r²SCAN-D4//ωB97X-D3(BJ) gives the gas-phase dissociative electron attachment e⁻ + Si(SiMe3)F2 → SiF2 + SiMe3⁻ (remark: not checked against measurements) a 0 K thermochemical threshold energy of 0.88 eV. PBEsol + Boltzmann transport with a constant relaxation time predicts that alpha-zirconium monosilicide (r2SCAN-relaxed structure, b < c < a) (remark: the same calculation in r2SCAN missed its lab check on Hall coefficients for a constant mean free path; a component's sign depends on the scattering that is assumed) has an ordinary R$_H$ (B ∥ a, B → 0, 295 K) of -13.3 ×10⁻¹⁰ m³/C, an ordinary Hall effect (OHE) coefficient in a weak b-axis magnetic field at 295 K (negative for electrons) of -23.9 ×10⁻¹⁰ m³/C, a low-field ordinary R$_H$ (295 K, H ∥ c) of -10.7 ×10⁻¹⁰ m³/C and an ordinary Hall coefficient R$_0$ in the weak-field limit at 295 K, averaged over directions (negative for electron-like carriers) of -16.0 ×10⁻¹⁰ m³/C. r²SCAN+rVV10 predicts that a freestanding HfO$_2$ membrane with (011) faces and 8 cation layers, derived from the polar oIII polymorph (Pca2_1) (c as the polar axis, H⁺ adsorbed on the negative surface and O exchanged for N on the positive surface, 1 of each per cell of area 37 Å²) (remark: not checked against measurements) has an avg. O bond length (O CN = 2, positive polar face) of 1.99 Å, an average q$_{Bader}$ of O bound to 2 cations (P+ face) of -1.28 e, an avg. O bond length (O CN = 3, positive polar face) of 2.12 Å and an average q$_{Bader}$ of O bound to 3 cations (P+ face) of -1.32 e. PBEsol on HSE06 geometries predicts that arsenic at the aluminum position (As$_\text{Al}$) in wurtzite aluminum nitride (space group P6$_3$mc, #186) (charge +1, spin 1/2, about Cs symmetry, nucleus: As with 4 N at 1.92 to 2.04 Å, part of the defect, 2.04 Å from the atom with the most spin) (remark: this charge is never the stable one; the isotropic part lacks core polarization; in a test radical the isotropic part was over 25% off the all-electron value) has an isotropic hyperfine coupling to arsenic-75 of 5049 MHz and an axial hyperfine interaction parameter b for ⁷⁵As (where A∥ = a + 2b) of 11.0 MHz. ωB97M-V//ωB97X-D3(BJ) gives the gas-phase dissociative electron attachment e⁻ + SH(NEt2) → SH⁻ + NEt2 (remark: not checked against measurements) a 0 K thermochemical threshold energy of 0.24 eV. harmonic transition-state theory on RPBE//rev-vdW-DF2 predicts that the CH$_3$CHC(O)CHCCHCHC* fragmentation step giving CH$_3$CHC(O)CHC* + CHCHC* on an Ru(0001) slab has a 200 °C forward rate constant, log10(k/s⁻¹) of 2.5, a 300 °C forward rate constant, log10(k/s⁻¹) of 4.4, a 400 °C forward rate constant, log10(k/s⁻¹) of 5.7 and a log₁₀(k_−1/s⁻¹), reverse step, per site with θ = 1 for each reacting adsorbate, T = 300 °C of 5.3. r²SCAN on r²SCAN+rVV10 geometries predicts that a surface Si atom (bonded to Cl and 2 Si, and to O of the adsorbate; 1.9 Å below the adsorbate-free surface's top heavy atom) beside reacted benzaldehyde (inserted into a surface Si-Si bond) on Cl–Si(100)(2×1) with one Si–Cl bond per dimer atom (surface coverage 0.85 nm⁻²) (remark: other products may be lower) has an atoms-in-molecules (AIM) charge on Si in the ground state of 1.50 e and a q$_{Bader}$(Si) with the core hole (hole charge included) of 0.65 e. r²SCAN+rVV10//rev-vdW-DF2 predicts that HCOOH* dissociation to COOH* + H* on CO/Rh(111) with 9.9 CO species/nm² (lateral cell area: 1.01 nm²) (remark: not checked against measurements; the slab's lower magnetic state isn't used) has a reaction energy at infinite separation of the adsorbed species of 0.26 eV. CCSD(T)//ωB97X-D3(BJ) predicts that the gas-phase dissociative ionization e⁻ + B(OEt) → B + OEt⁺ (rearranged) + 2 e⁻ (remark: not checked against measurements) has a 0 K thermochemical threshold energy of 12.51 eV. PBE0-D3(BJ)//ωB97X-D3(BJ) gives the gas-phase ion-pair formation e⁻ + RhCp(CO)(py) → RhCp(CO)⁻ + pyridine⁺ + e⁻ (py: pyridine) (remark: not checked against measurements) a 0 K thermochemical threshold energy of 8.95 eV. BEEF-vdW on rescaled rev-vdW-DF2 geometries gives O in place of one Si atom in the top plane of the Si-terminated tetragonal WSi2(112) surface (O relaxes off the site) (remark: the same calculation in rev-vdW-DF2 missed its lab check on pure metals) a formation energy of substitutional O on the Si site relative to H$_2$O(g) − H$_2$(g) and Si(s) of -0.05 eV and an impurity segregation energy, E(this site) − E(same site type 4.4 Å deep) of -3.64 eV. r²SCAN molecular dynamics gives the recoil ejection of NH from the surface of NH$_2$/NH-terminated β-Si$_3$N$_4$(0001) (6.0 and 6.0 nm⁻², respectively) (single trajectory, recoil energy 11.26 eV, whole NH group kicked along the outward surface normal, 2 N–Si bonds to the surface, group's N atom 2.35 Å below the topmost atom, 1.50 nm² cell, 0 K) a NH kinetic energy perpendicular to the surface at 4.62 fs of 9.13 eV, a NH kinetic energy perpendicular to the surface at 10.01 fs of 5.63 eV, a NH kinetic energy perpendicular to the surface at 16.68 fs of 3.20 eV, a NH kinetic energy perpendicular to the surface at 25.04 fs of 2.07 eV, a NH kinetic energy perpendicular to the surface at 35.51 fs of 1.36 eV and a NH kinetic energy perpendicular to the surface at 50.56 fs of 0.67 eV.